Calculated properties

lithium zinc indium sulfide (LiZn$_2$InS$_4$) (I$\bar{4}$2m, No. 121)
functional: AMSET without the carriers' screening of phonons (r2SCAN's bands fitted to HSE06's, with spin-orbit coupling)
AMSET-calculated hole mobility μ$_h$ at 600 K: 7 cm²/(V s)
AMSET power factor S²σ at optimal hole doping at 600 K: 15.4 μW/(cm K²)
Seebeck coefficient calculated with AMSET at 600 K and a hole concentration of 10¹⁹ cm⁻³: 491 μV/K
figure of merit zT at 600 K and optimal hole doping, using an assumed value of κ$_l$: 0.55
hole drift mobility along the second-best axis at T = 600 K from AMSET: 7 cm²/(V s)
polar optical phonon scattering rate of holes in the pure crystal at 600 K: 229.3 per ps

Ca3PN (Pm-3m)
functional: AMSET without the carriers' screening of phonons (r2SCAN's bands fitted to HSE06's, with spin-orbit coupling)
AMSET-calculated hole mobility μ$_h$ at 600 K: 15 cm²/(V s)
AMSET power factor S²σ at optimal hole doping at 600 K: 6.6 μW/(cm K²)
Seebeck coefficient calculated with AMSET at 600 K and a hole concentration of 10¹⁹ cm⁻³: 343 μV/K
figure of merit zT at 600 K and optimal hole doping, using an assumed value of κ$_l$: 0.30
hole drift mobility along the second-best axis at T = 600 K from AMSET: 15 cm²/(V s)
polar optical phonon scattering rate of holes in the pure crystal at 600 K: 232.5 per ps

Bi$_2$Se$_2$S (Pnma, No. 62)
functional: AMSET without the carriers' screening of phonons (r2SCAN's bands fitted to HSE06's, with spin-orbit coupling)
AMSET-calculated hole mobility μ$_h$ at 600 K: 4 cm²/(V s)
AMSET power factor S²σ at optimal hole doping at 600 K: 2.7 μW/(cm K²)
Seebeck coefficient calculated with AMSET at 600 K and a hole concentration of 10¹⁹ cm⁻³: 404 μV/K
figure of merit zT at 600 K and optimal hole doping, using an assumed value of κ$_l$: 0.15
hole drift mobility along the second-best axis at T = 600 K from AMSET: 4 cm²/(V s)
polar optical phonon scattering rate of holes in the pure crystal at 600 K: 307.2 per ps

ZnCuAgSiTe$_4$ (I$\bar{4}$, No. 82)
functional: AMSET without the carriers' screening of phonons (r2SCAN's bands fitted to HSE06's, with spin-orbit coupling)
AMSET-calculated hole mobility μ$_h$ at 600 K: 95 cm²/(V s)
AMSET power factor S²σ at optimal hole doping at 600 K: 22.0 μW/(cm K²)
Seebeck coefficient calculated with AMSET at 600 K and a hole concentration of 10¹⁹ cm⁻³: 316 μV/K
figure of merit zT at 600 K and optimal hole doping, using an assumed value of κ$_l$: 0.68
hole drift mobility along the second-best axis at T = 600 K from AMSET: 98 cm²/(V s)
polar optical phonon scattering rate of holes in the pure crystal at 600 K: 36.1 per ps

cesium potassium telluride (CsKTe) (P4/nmm, No. 129)
functional: AMSET without the carriers' screening of phonons (r2SCAN's bands fitted to HSE06's, with spin-orbit coupling)
AMSET-calculated hole mobility μ$_h$ at 600 K: 1 cm²/(V s)
AMSET power factor S²σ at optimal hole doping at 600 K: 0.9 μW/(cm K²)
Seebeck coefficient calculated with AMSET at 600 K and a hole concentration of 10¹⁹ cm⁻³: 431 μV/K
figure of merit zT at 600 K and optimal hole doping, using an assumed value of κ$_l$: 0.05
hole drift mobility along the second-best axis at T = 600 K from AMSET: 1 cm²/(V s)
polar optical phonon scattering rate of holes in the pure crystal at 600 K: 913.3 per ps

AlCuSeS (Cc, No. 9), temperature: 600, carriers: holes, doping: 19
functional: AMSET, without screening, in r2SCAN with spin-orbit coupling
AMSET-calculated hole mobility μ$_h$ at 600 K: 11 cm²/(V s)
Seebeck coefficient calculated with AMSET at 600 K and a hole concentration of 10¹⁹ cm⁻³: 440 μV/K
AMSET power factor S²σ at optimal hole doping at 600 K: 8.3 μW/(cm K²)

silver zinc gallium sulfide (AgZn$_2$GaS$_4$) (I$\bar{4}$2m, No. 121)
functional: AMSET without the carriers' screening of phonons (r2SCAN's bands fitted to HSE06's, with spin-orbit coupling)
AMSET-calculated hole mobility μ$_h$ at 600 K: 6 cm²/(V s)
AMSET power factor S²σ at optimal hole doping at 600 K: 11.1 μW/(cm K²)
Seebeck coefficient calculated with AMSET at 600 K and a hole concentration of 10¹⁹ cm⁻³: 510 μV/K
figure of merit zT at 600 K and optimal hole doping, using an assumed value of κ$_l$: 0.50
hole drift mobility along the second-best axis at T = 600 K from AMSET: 6 cm²/(V s)
polar optical phonon scattering rate of holes in the pure crystal at 600 K: 228.1 per ps

magnesium mercury cadmium sulfide (Mg$_2$HgCdS$_4$) (I$\bar{4}$2m, No. 121)
functional: AMSET without the carriers' screening of phonons (r2SCAN's bands fitted to HSE06's, with spin-orbit coupling)
AMSET-calculated hole mobility μ$_h$ at 600 K: 4 cm²/(V s)
AMSET power factor S²σ at optimal hole doping at 600 K: 8.2 μW/(cm K²)
Seebeck coefficient calculated with AMSET at 600 K and a hole concentration of 10¹⁹ cm⁻³: 494 μV/K
figure of merit zT at 600 K and optimal hole doping, using an assumed value of κ$_l$: 0.35
hole drift mobility along the second-best axis at T = 600 K from AMSET: 4 cm²/(V s)
polar optical phonon scattering rate of holes in the pure crystal at 600 K: 373.2 per ps

magnesium mercury zinc selenide (Mg$_2$HgZn$_2$Se$_5$) (I$\bar{4}$m2, No. 119)
functional: AMSET without the carriers' screening of phonons (r2SCAN's bands fitted to HSE06's, with spin-orbit coupling)
AMSET-calculated hole mobility μ$_h$ at 600 K: 4 cm²/(V s)
AMSET power factor S²σ at optimal hole doping at 600 K: 5.3 μW/(cm K²)
Seebeck coefficient calculated with AMSET at 600 K and a hole concentration of 10¹⁹ cm⁻³: 449 μV/K
figure of merit zT at 600 K and optimal hole doping, using an assumed value of κ$_l$: 0.26
hole drift mobility along the second-best axis at T = 600 K from AMSET: 6 cm²/(V s)
polar optical phonon scattering rate of holes in the pure crystal at 600 K: 379.7 per ps

chalcopyrite ZnSiP2 (I-42d)
functional: AMSET without the carriers' screening of phonons (r2SCAN's bands fitted to HSE06's, with spin-orbit coupling)
AMSET-calculated hole mobility μ$_h$ at 600 K: 82 cm²/(V s)
AMSET power factor S²σ at optimal hole doping at 600 K: 48.8 μW/(cm K²)
Seebeck coefficient calculated with AMSET at 600 K and a hole concentration of 10¹⁹ cm⁻³: 423 μV/K
figure of merit zT at 600 K and optimal hole doping, using an assumed value of κ$_l$: 1.17
hole drift mobility along the second-best axis at T = 600 K from AMSET: 79 cm²/(V s)
polar optical phonon scattering rate of holes in the pure crystal at 600 K: 36.1 per ps

zinc beryllium telluride (ZnBe$_2$Te$_3$) (Cc, No. 9)
functional: AMSET without the carriers' screening of phonons (r2SCAN's bands fitted to HSE06's, with spin-orbit coupling)
AMSET-calculated hole mobility μ$_h$ at 600 K: 65 cm²/(V s)
AMSET power factor S²σ at optimal hole doping at 600 K: 16.5 μW/(cm K²)
Seebeck coefficient calculated with AMSET at 600 K and a hole concentration of 10¹⁹ cm⁻³: 343 μV/K
figure of merit zT at 600 K and optimal hole doping, using an assumed value of κ$_l$: 0.63
hole drift mobility along the second-best axis at T = 600 K from AMSET: 63 cm²/(V s)
polar optical phonon scattering rate of holes in the pure crystal at 600 K: 56.8 per ps

chalcopyrite MgGeP$_2$
functional: AMSET without the carriers' screening of phonons (r2SCAN's bands fitted to HSE06's, with spin-orbit coupling)
AMSET-calculated hole mobility μ$_h$ at 600 K: 49 cm²/(V s)
AMSET power factor S²σ at optimal hole doping at 600 K: 20.6 μW/(cm K²)
Seebeck coefficient calculated with AMSET at 600 K and a hole concentration of 10¹⁹ cm⁻³: 372 μV/K
figure of merit zT at 600 K and optimal hole doping, using an assumed value of κ$_l$: 0.65
hole drift mobility along the second-best axis at T = 600 K from AMSET: 43 cm²/(V s)
polar optical phonon scattering rate of holes in the pure crystal at 600 K: 54.0 per ps